First-principles data

1. stannite Ag2CdGeSe4(100) surface [I-42m], 11.7 Å film: DFT (LDA) IP 5.93 eV
2. RaCa2As2(11-20) surface [P-3m1], 7.3 Å film: MS0 IP 3.57 eV
3. VSe2 [Cmce], sheet, 1 layer: rVV10 IP 5.69 eV
4. MgCdZnTe3(010) surface [Cm], 6.7 Å film: mBEEF IP 5.82 eV
5. LaAuO [R-3m], (11-20) surface, 4.1 Å film: r2SCAN+D3(BJ)-ATM IP 4.07 eV
6. B2CS(110) surface [I-42d], 8.8 Å film: r2SCAN+rVV10 IP 5.24 eV
7. InGa2AlSe6 [C2/c], (001) surface, 13.0 Å film: DFT (LDA) IP 5.95 eV
8. Y3Sc2InN6(010) surface [Cmmm], 14.2 Å film: DFT-PBEsol IP 3.43 eV
9. Gd2S3-type Sc2O3 [Pnma], (100) surface, 5.6 Å film: DFT-PBEsol IP 6.82 eV
10. RbCrF6(11-20) surface [R-3], 11.3 Å film: rMS-RPBEl IP 7.75 eV
11. Ba3IrO6, slab cut parallel to the (010) plane, about 12 Å thick (on the ordered crystal's own axes), with Se for the outermost O: DFT-HSE06 IP 4.63 eV
12. MgZn3O4(100) surface [I4/mmm], 10.6 Å film: DFT-HSE06 IP 5.63 eV